Computed values

Calculations on a freestanding (110)-oriented tetragonal HfO<sub>2</sub> (P42/nmc) thin film with a thickness of 2 cation layers (both surfaces with 2 × (2 F in place of one O) per 26 Å² cell each, indexed to a 3.6 Å × 3.6 Å × 5.2 Å cell) with r²SCAN+rVV10 (remark: not checked against measurements; the film left that phase as it relaxed, and what it became depends on the search; the k-mesh can miss a band edge) yield an ionisation potential averaged over the two faces of 7.76 eV, a depth of the conduction band minimum below the vacuum level, averaged over both faces of 2.60 eV and a theoretical electronic band gap (counting any surface states) of 5.16 eV.

With r²SCAN on HSE06 geometries, we obtain for a P-on-Si substitution adjacent to a vacancy on the C sublattice (P<sub>Si</sub>–V<sub>C</sub>) in 4H-SiC (4H polytype, charge 0, spin 1/2, on the quasi-cubic site of C and the quasi-cubic site of Si, about Cs symmetry, nucleus: Si with 3 C at 1.89 Å, with the most spin) a local spin population from Voronoi analysis of 0.397 electrons.

Calculations on gadolinium-doped ZrO<sub>2</sub> in the polar Pca2_1 phase, Gd on 6.25% of cation sites with compensating V_O on 1.56% of O sites ((001) film, -3% biaxial strain, Zr<sub>30</sub>Gd<sub>2</sub>O<sub>63</sub> SQS cell, homogeneous polarization switching via Pbcm with O crossing the cation planes) with r²SCAN+rVV10 (remark: not checked against measurements) yield a polarisation switching barrier of 111.6 meV per formula unit, an energy of the switched state referenced to the as-built state, dopants staying on the same sites of 19.3 meV per formula unit and a half of the polarisation reversal 2P_s along the c-axis of 69.2 μC/cm².

Calculations on an O atom (bonded to 3 Ga at 1.83 to 2.05 Å) in amorphous Ga2O3 (defect-free, quenched sample 1) with LAK on r²SCAN geometries (remark: such values missed their lab check; a learned potential made the glass) yield a ¹⁷O quadrupole coupling constant (C_Q) of -4.87 MHz.

With harmonic transition-state theory on rev-vdW-DF2, we obtain for the reaction Ru(cymene)(chd)* → Ru(chd)* + cymene* on Ru(0001) (chd: 1,3-cyclohexadiene, cymene: p-cymene) (remark: this method missed its lab check on barriers; the path may rise further; only an estimate, as no saddle converged) a log₁₀ of the forward rate constant k<sub>f</sub> (s⁻¹) at 200 °C of 2.3, a log₁₀ of the forward rate constant k<sub>f</sub> (s⁻¹) at 300 °C of 4.1, a log₁₀ of the forward rate constant k<sub>f</sub> (s⁻¹) at 400 °C of 5.4, a lg(k<sub>rev</sub>/s⁻¹) at 300 °C, site-normalised, unit coverages of -19.0 and a log10 of the fraction of gas-phase collisions with the surface that lead to reaction at 300 °C of 0.0.

Calculations on polar orthorhombic (Pca21) ZrO2 with Ge on 6.25% of the cation sites (clamped to the polar phase's (111) plane at 0% biaxial strain, in its own lowest orientation, one quasi-random Zr30Ge2O64 cell) with r²SCAN+rVV10 yield an effective coordination number of Ge of 5.5, a mean bond length around Ge of 1.913 angstrom, an effective coordination number of Zr of 6.5, a mean bond length around Zr of 2.134 angstrom, an effective coordination number of O of 3.2 and a mean bond length around O of 2.114 angstrom.

Calculations on gaseous SiHMe2Cl (name: chlorodimethylsilane) with binary-encounter-Bethe (BEB) theory on Hartree-Fock orbitals with an ωB97M-V threshold (remark: not checked against measurements) yield an electron-impact total ionization cross section (TICS) at 12 eV of 0.299 Å², an electron-impact total ionization cross section (TICS) at 15 eV of 1.42 Å², an electron-impact total ionization cross section (TICS) at 20 eV of 4.41 Å², an electron-impact total ionization cross section (TICS) at 30 eV of 8.61 Å², an electron-impact total ionization cross section (TICS) at 50 eV of 11.9 Å² and an electron-impact total ionization cross section (TICS) at 70 eV of 12.4 Å².

Calculations on a single Pd atom on free-standing graphene with a divacancy, 4 rim atoms replaced by N and O in turn (relaxed adsorption geometry) with r²SCAN+rVV10 (remark: the spin state depends on the k-mesh) yield a Hirshfeld spin moment of Pd of 0.53 Bohr magnetons and a M<sub>tot</sub> of 0.58 Bohr magnetons.

With LDA, we obtain for P42/nmc tetragonal ZrO<sub>2</sub> containing 3.12% calcium and 6.25% tantalum on the metal sites (cell and ions relaxed to zero stress, single Zr<sub>29</sub>Ta<sub>2</sub>CaO<sub>64</sub> SQS cell) (remark: the same calculation in r2SCAN+rVV10 missed its lab check) an orientationally averaged static dielectric constant, clamped cell of 40.9, a minimum principal static dielectric constant (clamped, constant strain) of 24.2, a median principal value of the static relative permittivity tensor, constant strain of 46.9 and a highest principal component of the static clamped-strain permittivity of 51.6.

With r²SCAN-D4//ωB97X-D3(BJ), we obtain for the gas-phase dissociative electron attachment e⁻ + AlEt → Al + C2H5⁻ (remark: not checked against measurements) a thermodynamic threshold (T = 0 K) of 2.92 eV.

With r2SCAN, we obtain for Zr at the Σ9 symmetric tilt boundary with GB plane (221) and tilt axis [1-10] in bcc Mo (one impurity atom per 0.89 nm²) (remark: not checked against measurements) an E<sub>seg</sub>^FS (substitutional site in bulk Mo → as-cleaved surface site, negative = bound) of -1.11 eV.

Calculations on an interstitial F atom (F<sub>i</sub>) in TaSi<sub>2</sub> (P6<sub>2</sub>22) (additional low-energy F_i geometry, neighbours Si ×2 and Ta ×1, nearest pristine-lattice Si site at 1.16 Å) with PBEsol on rescaled r²SCAN geometries (remark: not checked against measurements) yield an energy relative to the most stable r2SCAN site (F with 1 Si and 2 Ta neighbors) excluding zero-point energy of 0.11 eV.

Calculations on a Ge-on-Zr substitution (Ge<sub>Zr</sub>) in monoclinic ZrO<sub>2</sub> (ground-state structure at each charge state q) with HSE06 (remark: not checked against measurements) yield a change in defect formation energy at -1.5% volumetric strain under hydrostatic deformation, charge state -2, Fermi level at the VBM of 190 meV, a change in defect formation energy at +1.5% volumetric strain under hydrostatic deformation, charge state -2, Fermi level at the VBM of -157 meV, a formation energy at -2% (001) biaxial strain relative to the unstrained crystal, charge state -2, Fermi level at the valence band maximum of 396 meV, a formation energy at +2% (001) biaxial strain relative to the unstrained crystal, charge state -2, Fermi level at the valence band maximum of -373 meV, a strain-induced shift in formation energy for charge state q = -2 with E<sub>F</sub> at the valence band maximum, uniaxial stress along [100], ε = -1% of 131 meV and a strain-induced shift in formation energy for charge state q = -2 with E<sub>F</sub> at the valence band maximum, uniaxial stress along [100], ε = +1% of -132 meV.

With LC-ωPBE-D3(BJ)/SMD//B3LYP-D4, we obtain for the reaction NH<sub>2</sub>OH + Si(OH)(OSiH<sub>3</sub>)<sub>3</sub> → Si(ONH<sub>2</sub>)(OSiH<sub>3</sub>)<sub>3</sub> + H<sub>2</sub>O in aqueous solution (undissociated species, c = 1 mol/L, pure H2O as implicit solvent only) (remark: checked against only a few measurements) a Δ<sub>r</sub>G(25 °C) of 14.0 kJ mol⁻¹.

With HSE06 on r²SCAN geometries, we obtain for an O atom (bonded to 4 In; 4.00 Å from the defect) at an O vacancy (charge 0; the missing O was bonded to 1 In and 2 Ga; nearest metals Ga at 1.5 Å, In at 1.9 Å, Ga at 2.4 Å, Ga at 2.7 Å and Ga at 3.5 Å) in amorphous In-Ga oxide (In:Ga = 3:1) (remark: such values missed their lab check; a learned potential made the glass; the sign means little, as η is near 1) a ¹⁷O quadrupole coupling constant (C_Q) of -1.56 MHz.

Calculations on intact adsorbed SiH2Cl2 on bare α-Al2O3(0001) (coverage 0.73 per nm²) with r²SCAN on r²SCAN+rVV10 geometries (remark: at best metastable, as a reacted form is lower) yield a ΔVL on adsorption with respect to the adsorbate-free substrate of -0.49 eV.

With r²SCAN+rVV10, we obtain for w-AlN (+3% biaxially strained (0001) film, concerted polarization flip through the flat-layered hexagonal structure) a half of the polarisation reversal 2P_s along the c-axis of 121.0 μC/cm², a mean distance moved by the anions relative to the cations of 1.072 angstrom and a path-averaged dynamical charge of the anion of -3.04 e.

Calculations on CsCl-type LuHg (Pm-3m) with RPBE + Boltzmann transport with electron-phonon scattering (remark: the same calculation in r2SCAN missed its lab check) yield a ρ<sub>ph</sub>(295 K) of 18.8 uOhm cm and a λ<sub>mfp</sub> at 295 K, from ρλ/ρ<sub>e</sub>-ph of 6.51 nm.

With DD-r²SCAN, we obtain for As on Ga's site in wurtzite GaN (P63mc) (net spin 1 μB at charge +1 and 0 μB at charge 0) (remark: one charge is never the lowest (negative U); such barriers missed their lab check, and real ones can be far lower) a classical electron capture barrier at charge +1 from the configuration coordinate diagram of 0.00 eV, a Marcus barrier for conduction-band electron capture by the +1 charge state of 0.01 eV and a Marcus barrier for valence-band hole capture by the 0 charge state of 0.47 eV.

With r²SCAN+rVV10, we obtain for lone Al atom on a substrate-free pristine 1T-HfSe<sub>2</sub> single layer (remark: this method missed its lab check; may not be converged) a transition-state energy for penetration relative to the free atom of 0.40 eV and a relative energy of the pass-through transition state (zero: Al atom in its bulk) of 4.13 eV.

With r2SCAN, we obtain for substitutional Ta (Ta<sub>Ag</sub>) in Ag (Fm-3m) (remark: its electronic state is unsure) a relaxation volume V<sub>rel</sub> calculated with a supercell of 216 lattice sites of 0.6 Å^3, a nearest defect atom–Ag distance of 2.89 angstrom and a QTAIM charge of the Ta defect atom of 1.18 e.

Calculations on an O atom (bonded to 2 In and 1 Ga; 3.19 Å from the defect) at an O vacancy holding one H (charge -1; as H on metal; the missing O was bonded to 1 In, 1 Ga and 1 Zn; nearest metals Zn at 1.5 Å, Ga at 1.6 Å, In at 2.4 Å, Ga at 3.1 Å and Zn at 3.3 Å) in a-InGaZnO (In:Ga:Zn = 1:3:2) with r2SCAN (remark: not checked against measurements; a learned potential made the glass; the structure isn't a minimum in HSE06; metals trap two of the electrons, and in HSE06 such forms are almost never as stable as charge +1; without the cell's charged background, about 0.2 eV higher per unit of positive charge; with the core hole its sign may differ) yield an initial-state O 1s core-level shift (CLS) from the mean O binding energy in the defect-free film of -0.61 eV and an initial-state ΔBE(O 1s) vs. the same atom without the defect of -0.13 eV.

Calculations on the gas-phase reaction BiF3 + H2O → BiF2(OH) + HF with PBE0-D3(BJ) yield an absolute value of the TS imaginary frequency of 461 cm^-1, an internuclear distance of the partially broken O-H bond in the activated complex of 1.145 angstrom, an internuclear distance of the partially broken Bi-F bond in the activated complex of 2.365 angstrom, a r‡(F···H), forming of 1.210 angstrom and a r‡(Bi···O), forming of 2.188 angstrom.

With r²SCAN with semicore states, we obtain for an O atom (bonded to 2 In and 1 Ga at 1.84 to 2.07 Å) in a-InGaZnO (In:Ga:Zn = 4:1:1) (pristine, quenched model 2) (remark: such values missed their lab check; a learned potential made the glass) a ¹⁷O quadrupole coupling constant (C_Q) of 5.29 MHz.